* Co4PtCu (P-6): HSE magnetic moment 1.4 μB/atom